First-principles data

hydroxylated α-Al₂O₃(0001) termination with 15.3 μ-OH/nm², surface Al atom (bonded to 5 O; 1.4 Å below the adsorbate-free surface's top heavy atom) beside the adsorbed product of the step O-MoF5* + H2O → O-MoF4(OH)* + HF (earlier: MoF6 binds at O-H and loses F as HF), adsorption density 0.73 nm⁻² by PBEsol ΔSCF on r2SCAN+rVV10 geometries (remark: its lab check passed, but had no case like this; its calibration, in a metal, may not carry over; the product may have lower forms) -> binding energy Eb of the aluminum 2p3/2 level with respect to the vacuum level of the surface without adsorbates (calibrated to one measured line) 77.81 eV
clean (110)-oriented RuAl surface, surface Al atom (bonded to 6 Ru and 4 Al, and to Cl and Si of the adsorbate; level with the adsorbate-free surface's top heavy atom) beside reacted SiCl2 (split into ClSi (on Al and Ru) and Cl (on Al and Ru)), adsorption density 1.00 nm⁻² by r2SCAN ΔSCF on r2SCAN+rVV10 geometries (remark: its lab check passed, but had no case like this; its calibration, in a metal, may not carry over; other products may be lower) -> Fermi-referenced Al 2p3/2 XPS binding energy calibrated to a single measured peak 72.61 eV
bare AlN(10-10), surface Al atom (bonded to 3 N, and to Cl of the adsorbate; 0.1 Å above the adsorbate-free surface's top heavy atom) beside reacted MoO2Cl2 (split into ClMoO2 (on Al and N) and Cl (on Al)), coverage 1.08 per nm² by PBEsol ΔSCF on r2SCAN+rVV10 geometries (remark: its lab check passed, but had no case like this; its calibration, in a metal, may not carry over; other products may be lower) -> binding energy Eb of the aluminum 2p3/2 level with respect to the vacuum level of the surface without adsorbates (calibrated to one measured line) 77.42 eV